Calculated properties

* C₇H₄Cl₂O in #4, -1.5% biaxial strain in the (001) plane: HISS electron effective mass m* 3.19 mₑ
* O₃PbZr in #38, +1.5% shear strain between [100] and [010]: EV93 electron effective mass m* 0.39 mₑ
* Ca₃Nb₂O₈ in #166: r²SCAN electron effective mass m* 0.48 mₑ
* CdS₄TiTl₂ in #121: WC electron effective mass m* 0.33 mₑ
* NaO₂Ta in #194: mTASK electron effective mass m* 1.45 mₑ
* C18H4I4N4S4 in P-1, at 4 GPa: MS1 (remark: doubtful) electron effective mass m* 0.91 mₑ
* Ba2ZnO3 in Immm, +2% uniaxial strain along [100], other dimensions held: HSE06 electron effective mass m* 0.63 mₑ
* Br₂I₂PbRb₂ in #139: LAK electron effective mass m* 0.29 mₑ
* hexagonal La₂O₃, +2% uniaxial strain along [11-20]: WC (remark: doubtful) electron effective mass m* 1.34 mₑ
* AlGa₃O₆ in #146, +1% biaxial strain in the (0001) plane: LDA electron effective mass m* 0.27 mₑ
* C₈H₆N₂S₆ in #14, at 1 GPa: r²SCAN electron effective mass m* 0.66 mₑ
* AsO₄Y in #14: r²SCAN electron effective mass m* 0.49 mₑ
* KS₂ScSe₂Si in #4: HSE06 electron effective mass m* 1.42 mₑ
* alpha-HgS, +4.5% shear strain between [1-100] and [11-20]: MS0 electron effective mass m* 0.72 mₑ [expt.: unstrained HgS (β, F-43m): electron mass 0.028 m_e]
* Al₇As₄Sb₃ in #146, +2.4% uniaxial strain along [0001], other dimensions held: LDA (remark: doubtful) electron effective mass m* 0.09 mₑ
* MoN₄Na₂Si in #82, +1.5% biaxial strain in the (001) plane: AM05 electron effective mass m* 1.82 mₑ